First-principles data

crystal, case, method, remark, charge-transition level (+4/+2) above the valence band edge of bixbyite In₂O₃ [eV]
oxygen vacancy after addition of 2 H in the near-interface region of Al₂O₃ (amorphous) on In₂O₃(001) (bixbyite), 0.0 Å into the bixbyite In2O3 from interface 1, TASK, one site in one model; the passivant doesn't stay bonded at the defect; a nearby site is lower; a lower state of another sort isn't counted; its depth differs with its charge; the same calculation in HSE06 missed its lab check, 0.35